{"compound": "CsU2O6 (cesium uranium oxide)", "space_group": "Imma, no. 74", "method": "r2SCAN+U", "elastic constant (C11) [GPa]": 134, "elastic constant (C12) [GPa]": 37.6, "elastic constant (C13) [GPa]": 45.9, "elastic constant (C22) [GPa]": 145, "elastic constant (C23) [GPa]": 56.6, "elastic constant (C33) [GPa]": 122}
{"compound": "TlUBr6", "space_group": "Cc", "method": "r2SCAN+rVV10", "largest spin moment within a sphere [μB]": 1.20, "mean spin splitting in the top 1 eV of filled states [eV]": 0.006, "mean spin splitting in the bottom 1 eV of empty states [eV]": 0.004, "best other order less best altermagnet [meV per magnetic atom]": -0.1}
{"compound": "BaGeRuO5", "space_group": "C2/c, no. 15", "method": "r2SCAN", "field gradient Vzz (Ba) [×10²¹ V/m²]": 14.0, "field gradient's asymmetry (Ba)": 0.63, "quadrupole coupling size (Ba) [MHz]": 79.9, "highest NQR line (Ba) [MHz]": 42.5, "field gradient Vzz (Ge) [×10²¹ V/m²]": 1.37, "field gradient's asymmetry (Ge)": 0.06}
{"compound": "Sc2Se3 (scandium selenide)", "space_group": "Fddd, no. 70", "method": "r2SCAN", "gap slope with pressure [meV/GPa]": -65.8, "computed gap slope with log volume [eV]": 3.39, "computed least direct gap slope with log volume [eV]": 3.60, "hydrostatic bulk modulus [GPa]": 51.5}
{"compound": "intermetallic Ba3MgAg3", "space_group": "C2/m, no. 12", "method": "r2SCAN", "elastic constant (C11) [GPa]": 24.7, "elastic constant (C12) [GPa]": 20.6, "elastic constant (C13) [GPa]": 17.8, "elastic constant (C22) [GPa]": 39.9, "elastic constant (C23) [GPa]": 18.7, "elastic constant (C33) [GPa]": 37.6}
{"compound": "intermetallic V2Rh2Au", "space_group": "P4/mbm, no. 127", "method": "r2SCAN", "mean Bader basin volume (V) [Å³]": 9.8, "mean Bader basin volume (Rh) [Å³]": 17.1, "mean Bader basin volume (Au) [Å³]": 19.8}
{"compound": "NaInAl2Br8 (sodium indium aluminum bromide)", "space_group": "P-3m1, no. 164", "method": "r2SCAN+rVV10 shifted to the HSE06 gap", "refractive index at 589 nm (across c)": 1.78, "refractive index at 589 nm (along c)": 1.81}
{"compound": "C4H9Br3FMnN", "space_group": "P21, no. 4", "method": "r2SCAN+rVV10", "magnetic moment [μB per atom]": 0.00}
{"compound": "RbTlHg2F8 (rubidium thallium mercury fluoride)", "space_group": "P2/m, no. 10", "method": "r2SCAN", "electron effective mass [electron masses]": 0.70}
{"compound": "intermetallic Ta2Ga5", "space_group": "P4/mbm, no. 127", "method": "r2SCAN", "mean interband ε2 from 800 to 2500 nm": 39}
{"compound": "Fr2SeCl4", "space_group": "I4/mmm, no. 139", "method": "r2SCAN + SOC", "valence spin splitting [meV]": 0.00, "valence spin splitting coefficient α [eV Å]": 0.00, "conduction spin splitting [meV]": 0.00, "conduction spin splitting coefficient α [eV Å]": 0.00}
{"compound": "C14H13O5P", "space_group": "P-1, no. 2", "method": "r2SCAN+rVV10", "mean Bader charge (C) [e]": 0.05, "mean Bader charge (H) [e]": 0.20, "mean Bader charge (P) [e]": 3.63, "mean Bader charge (O) [e]": -1.39}